DFT results

Q: What does DFT-HSE06 give for the La-for-Si substitution in the near-interface region of SiO2 on polar-oriented 4H-SiC (0.9 Å into the 4H-SiC from interface 2, the C face, (000-1), of 4H-SiC against SiO2, at a site bonded to 4 C) (remark: one site in one model; includes a wider rearrangement of the stack; not converged with the cell's size; its depth differs with its charge)?
A: The trap energy E_T − E_V for the -1/-3 transition, with E_V of 4H-SiC is 2.38 eV, the E_C − E(-1/-3) for 4H-SiC is 0.75 eV, the (-1/-3) charge transition level above the VBM of amorphous SiO2 is 4.74 eV and the depth of the (-1/-3) defect level below the conduction band edge of amorphous SiO2 is 2.73 eV.